| crystal | space group | case | functional | remark | result |
|---|---|---|---|---|---|
| BaRuSbO6 | P312 | - | HSE12s | - | theoretical energy band gap 2.4 eV |
| BeZn3SeTe3 | Amm2 | - | DFT (PBEsol) | - | a 4.135 Å; b lattice parameter 8.270 Å; c-axis lattice parameter 11.71 Å; density 5.534 g/cc; mean NN distance 2.444 Å |
| stannite Cu2GeHgS4 | No. 121 | ε_biax = +2% in the (100) plane | r2SCAN+D3(BJ)-ATM+SOC | - | energy relative to the unstrained structure 3.858 meV per atom; mean biaxial stress (tension positive) 1.562 GPa |
| CdCs2Se3SnTe | No. 35 | - | r2SCAN+D3(BJ)-ATM | - | hole effective mass (harmonic mean over directions) 0.657 m₀ |
| La2Ni2SnSiAs2 | P4mm | +0.5% biaxial strain in the (001) plane | r2SCAN+SOC | - | N(E) within ~0.2 eV of E_F 0.574 states/eV per atom |
| C22H24S2 | No. 2 | under an applied pressure of 1 GPa | DFT (LDA) | doubtful | hole effective mass (harmonic mean over directions) 2.983 m₀ |
| O3PbZr | No. 167 | +4.5% [1-100]/[0001] shear strain | TASK | - | effective mass of electrons 0.38 m₀ |
| PbZnS2 | I-42d | - | r2SCAN+rVV10 | doubtful | effective mass of electrons 0.45 m₀ |
| Ba2GeS3 | No. 15 | - | DFT (PBEsol) | doubtful | hole effective mass (harmonic mean over directions) 1.416 m₀ |
| MgO6Sn2Sr | No. 146 | with the lattice vectors of MgCdSn2O6 | hybrid DFT (HSE06) | doubtful | hole effective mass (harmonic mean over directions) 2.816 m₀ |
| BaSr2AlO4F | I4/mcm | -1.6% biaxial strain in the (110) plane | DFT (r2SCAN) | - | average volume per atom 15 Å³/atom |
| FeS4V2 | No. 12 | - | SevenNet-l3i5 (machine-learned potential) | - | modulus of rigidity (Hill average) 45.24 GPa; VRH-averaged elastic modulus E 104.8 GPa; ν_VRH 0.158; longitudinal wave velocity of the polycrystalline aggregate 4.876 km/s; transverse elastic wave velocity in the polycrystal 3.106 km/s; Debye temperature Θ_D from the average sound velocity 417.2 K |